Computed values

Crystal  Symmetry  System  Method  Remark  Relative energy vs. I4mm ordering [meV per atom]
Ca4K4AsP3  Pmm2, No. 25  -  PET-OMat-S (machine-learned potential)  -  0.083
Cu4W3NbTi4  P-1, No. 2  -  HSE06  doubtful: it includes the strain energy of another functional's geometry  1.282
VWMoPd  P4mm  P4mm order with 43% unlike pairs  PET-OMat-S (machine-learned potential)  -  -37.38
In3Sc4N7  I4/mmm, No. 139  I4/mmm ordering, 38% unlike pairs  r2SCAN  -  -2.613